First-principles data

crystal	symmetry	case	theory	result
HfTa2N	P4/nmm	(100) surface, 8.1 Å film	PBEsol	electron work function 3.70 eV
Co2PtTe6	P-31m	-	PBEsol	formation energy from the elements -0.30 eV atom⁻¹
BaCoF6	R-3m	(11-20)-oriented surface, 3.6 Å film	HSE06	conduction band minimum below the vacuum level 6.94 eV
SrAg2GaSn	I4mm	neutral Ga antisite on the Ag site (GaAg), 25-atom cell, from the pure elements	r2SCAN	ΔE_f -0.36 eV
SnSSe	C2/c	sheet, 1 layer	rVV10	formation energy from the elements -0.30 eV atom⁻¹
CoNi2	P-3m1	-	r2SCAN-L	net magnetic moment μ 1.01 Bohr magnetons per atom
Cu3PS4	Pmn21	substitutional Al impurity at the P site (AlP), 1 in 4	PBEsol	ΔE_sub -1.39 eV
TaMo3S4Te4	Pm	substitutional Sb impurity at the Te site (SbTe) (site 3 of 4), 1 in 8	rVV10	density of states within about 0.4 eV of the Fermi energy 0.340 states/eV per atom